Computed values

[HSE06 on r2SCAN geometries] amorphous In-Ga oxide (In:Ga = 1:2), Ga atom (bonded to 4 O; 2.78 Å from the defect) at interstitial H (charge -1; as a hydroxyl; nearest metals Ga at 2.5 Å, In at 2.6 Å, Ga at 2.8 Å, In at 2.9 Å and Ga at 2.9 Å) (remark: such values missed their lab check; a learned potential made the glass; metals trap two of the electrons, and in HSE06 such forms are almost never as stable as charge +1; includes a lasting rearrangement of the glass; the sign means little, as η is near 1): gallium-71 quadrupolar coupling C_Q = -11.5 MHz
[r2SCAN on r2SCAN+rVV10 geometries] adsorbate-free Ru(0001), surface Ru atom (bonded to 9 Ru, and to Cl and Al of the adsorbate; level with the adsorbate-free surface's top heavy atom; one of 2 alike) beside intact adsorbed AlMeCl2, adsorbed at an areal density of 0.99/nm² (remark: at best metastable, as a reacted form is lower): ground-state q_Bader(Ru) = 0.03 e, Bader atomic charge q(Ru) in the core-hole final state, hole charge counted = -0.24 e
[DFT-r2SCAN] silicon-doped Zn2SnO4 (P4122) (Si on 3.12% of Zn sites, 7.7 × 10²⁰ Si atoms per cm³), charge-neutral periodic doping, site bonded to 4 oxygen atoms, cell fixed to the undoped r2SCAN lattice, dopant site symmetry 2, no spin-orbit interaction (remark: not checked against measurements; another form is close in energy, and other methods may prefer it): Fermi energy measured from the bottom of the conduction band for rigid filling of the undoped host bands with as many electrons = 1.380 eV, DOS(EF) of the pristine host under equivalent rigid-band electron doping = 2.2e+21 per eV per cm³
[r2SCAN+rVV10] hydroxylated monoclinic ZrO2(001), with 7.5 bridging OH per nm², after replacing 5.6 OH per nm² by Br, 1.07 nm² cell: pre-modification mean Bader charge of surface Zr that becomes bonded to 1 added Br = 2.67 e, q_Zr from Bader analysis, averaged over surface Zr with 1 bonded added Br, after modification = 2.61 e, average initial length of the Zr–O back bonds left unbroken by the modification, for surface Zr atoms that bond to 1 added Br = 2.158 Å, avg. Zr-O back bond length, modified surface, intact bonds, surface Zr with 1 added Br = 2.122 Å
[r2SCAN with half a core hole] Ga-Zn-O in the amorphous phase (Ga:Zn at. ratio 2:1), O atom (neighbours Ga at 1.84 Å (which has 5 O), Zn at 1.90 Å (4 O), Zn at 1.93 Å (3 O)), undefected host, quenched structure no. 8, broadening width 1 eV, energies corrected to reproduce the experimental peak in ZnO (remark: not checked against measurements; a learned potential made the glass): σ_peak (O K-edge absorption, 1st of 2 peaks) = 1.47 Mb, O K-edge absorption cross section at the 2nd of 2 peaks = 0.48 Mb
[r2SCAN+rVV10 on r2SCAN geometries] an extra Rh atom in amorphous sp²-bonded BN, charge -1, Fermi level at mid-gap, mean over cells' lowest sites (remark: not checked against measurements; the glass is a bond-switching model; the glass settled further in some cells): insertion energy relative to bulk Rh = 1.37 eV, solution energy with a gas-phase Rh atom as reference = -4.42 eV
[RPBE//rev-vdW-DF2] reaction CoCp(CO)2* → Co(CO)2* + (Cp)* on Si-terminated CoSi2(111) precovered with 8.1 Cl per nm², A = 1.49 nm² (remark: the surface itself rearranges; a lower path may have been missed; only an estimate, as no saddle converged; DFT didn't follow the whole path): apparent activation barrier, referenced to the gas-phase reactant = 2.58 eV
[DFT-HSE06] a C vacancy near the interface of SiO2 on the polar faces of 4H-SiC (model 3), 1.2 Å into the 4H-SiC from interface 1, the Si face, (0001), of 4H-SiC against SiO2, at a site bonded to 4 Si (remark: one site in one model): net spin moment of the cell at charge 0 = 0.00 μB, shortest Si···Si separation across the vacancy, charge state 0 = 2.62 Å
[ωB97M-V//r2SCAN+rVV10] (-111) face of β-ZrF4, reaction Zr(HCOO)4* → Zr vacancy + Zr(HCOO)4(g) at a top Zr atom (originally bonded to 6 F), cell area 1.80 nm² (remark: not checked against measurements; a state may be metastable): desorption energy of the etching product = 3.32 eV
[r2SCAN+rVV10] fluorinated h-La2O3(0001) with F, rearranged, in which 1.7 O/nm² have each become 2 F, removal of one surface atom as LaF3(g), cell area 1.20 nm² (remark: not checked against measurements; an upper bound): energy of removal at the most favourable site found, using surface ligands where any are needed = 5.69 eV
[r2SCAN+rVV10] ZrCl4 on the bare surface of amorphous HfO2, adsorbed without dissociation, 0.84/nm² (remark: not checked against measurements; partly dissociated, with a bond stretched by over 18%; one small patch, and a learned potential made the glass; at best metastable, as a reacted form is lower in r2SCAN+rVV10): E_slab+ads − E_slab − E_ads,free = -3.70 eV
[ωB97X-D3(BJ)] gaseous TiCl4(thf)⁻, doublet, anion of: tetrachloro(tetrahydrofuran)titanium: maximum Hirshfeld net spin (α − β) at any one chlorine centre = 0.03, Hirshfeld spin population on the tetrahydrofuran ligand = 0.02
[PBEsol on HSE06 geometries] HfZrO4 (Pc), Zn on Hf's site, polar orthorhombic phase, Hf and Zr in alternate (001) planes, charge -1, spin 1/2, about C1 symmetry, nucleus: Zr with 7 O at 2.01 to 2.28 Å, 2.28 Å from the atom with the most spin (remark: this charge is never the stable one; the isotropic part lacks core polarization): ⁹¹Zr dipolar hyperfine term T (A∥ = a_iso + 2T) = 0.23 MHz
[rev-vdW-DF2] SiH2Cl2 adsorbed on Co/Si-terminated CoSi(100) precovered with 3.4 CH2CHCH2 per nm², 1.17 nm² cell (remark: this method missed its lab check on clean surfaces; the layer rearranges into a higher form than its reference, and a lower one may exist; an adsorbed state may be short-lived; it may split as it lands): chemisorption or physisorption energy (negative if bound) = -1.07 eV, ΔE_ads relative to the clean surface (positive = weaker adsorption) = 0.59 eV
[r2SCAN+rVV10 with HSE06 band edges] 3R-MoS2 (#160), Br(S) defect, Wyckoff 3a site, 3-fold coordinated by Mo, mean neighbour distance 2.40 Å (remark: a charge may not be stable; this method missed its lab check): ε(0/-) − Ev = 1.37 eV, Ec − ε(0/-) = 0.06 eV
[LAK ΔSCF on r2SCAN geometries] amorphous oxide with a metal composition of In:Ga:Zn = 5:1:6, Zn atom (neighbours O at 1.84, 1.87 and 1.93 Å; nearest metal Zn at 3.01 Å; 2.29 Å from the defect) at an O vacancy (charge +2; the missing O was bonded to 4 Zn; nearest metals Zn at 2.0 Å, Zn at 2.1 Å, Zn at 2.1 Å, Zn at 2.3 Å and Ga at 3.3 Å) (remark: not checked against measurements; a learned potential made the glass; without the cell's charged background, about 0.2 eV higher per unit of positive charge): Zn 2p BE shift vs. mean Zn BE of the defect-free film = 0.98 eV
[RPBE on r2SCAN geometries] added Re atom in a-Ru46W28N26, seeded in the largest open-volume sites and relaxed, site-averaged (remark: the same calculation in r2SCAN missed its lab check; a learned potential made the glass; an estimate, as the glass settled further at some sites; single hops understate the barrier to diffusion): E_sol at the TS of the minimum-barrier hop (vs. bulk Re) = 2.50 eV
[DFT-HSE06] C on Ga's site with added H near the interface of Si3N4 on the polar faces of GaN, d = 5.7 Å into GaN, interface 1: Ga-polar GaN(0001)/Si3N4 (remark: one site in one model; the passivant doesn't stay bonded at the defect): net spin moment of the cell at charge +1 = 1 μB, maximum Hirshfeld spin moment on a single atom (C), charge state +1 = 0.45 μB
[rev-vdW-DF2] the reaction SiH2I2* → SiH2I* + I* on Si-terminated IrSi(011) (axes b < a < c) precovered with 8.9 Cl per nm², 1.57 nm² cell (remark: this method missed its lab check on clean surfaces' barriers; it may split as it lands; DFT didn't follow the whole path): ETS − EIS, with the adsorbed reactant as initial state = 0.65 eV
[DFT-r2SCAN] cation-codoped polar orthorhombic Hf0.5Zr0.5O2 containing Y (12.5% of cation sites) and Mo (6.25% of cation sites), zero external stress, single Hf13Zr13Y4Mo2O64 SQS cell, concerted ferroelectric switching via tetragonal geometry (remark: not checked against measurements; the tetragonal structure is distorted): polarization reversal barrier = 22.5 meV per formula unit, ΔE(reversed − initial), same dopant site occupancy = 1.6 meV per formula unit, spontaneous polarization Ps (half the switched charge along c) = 42.8 μC cm⁻²
[RPBE] diffusion of the pair of substitutional Cl and a vacancy on Al sites along the Σ11 (113)[1-10] symmetric tilt grain boundary in L12 Al3Sc (remark: not checked against measurements): E_seg relative to the same defect in bulk Al3Sc (negative = bound) = -0.85 eV
[PBEsol ΔSCF on r2SCAN+rVV10 geometries] amorphous Ta2O5 with 4.7 OH per nm², C atom (in C2H5Al; bonded to 3 H and C) of the adsorbed product of the step O-H* + O-AlEt2* → (O)2AlEt* + C2H6 (earlier: AlEt3 monomer binds at O-H and loses Et as C2H6), coverage 0.79 per nm² (remark: its lab check passed, but had no case like this; one small patch, and a learned potential made the glass; the surface is metastable, as it has a lower form; the product may have lower forms): BE(C 1s) relative to E_vac of the surface prior to adsorption (single-line experimental calibration) = 289.07 eV
[DFT-HSE06] bixbyite In2O3, N(O)–Zn(In) complex, charge +3, spin 1/2, on the In site with 6 O at a mean 2.19 Å, about C1 symmetry, nucleus: In with 6 O at 2.12 to 2.31 Å, 3.39 Å from the atom with the most spin (remark: the isotropic part lacks core polarization): principal ¹¹⁵In hyperfine coupling constant of smallest magnitude = 38.0 MHz, indium-115 hyperfine tensor eigenvalue with the second-largest absolute value = 38.4 MHz, principal ¹¹⁵In hyperfine coupling constant of largest magnitude = 52.7 MHz
[DFT-HSE06] 4H-SiC, pair made of a F atom occupying a C lattice site and a vanadium atom occupying a Si lattice site, 4H polytype, charge 0, spin 1, on the hexagonal site of Si and the quasi-cubic site of C, about Cs symmetry, nucleus: F with 1 Si at 1.65 Å and 1 V at 1.95 Å, part of the defect, 1.95 Å from the atom with the most spin (remark: rough, as it's sensitive to the k-mesh; in a test radical the isotropic part was over 25% off the all-electron value): isotropic part of the fluorine-19 hyperfine coupling = -4.46 MHz, ¹⁹F dipolar hyperfine coupling T (A∥ = A_iso + 2T) = 13.1 MHz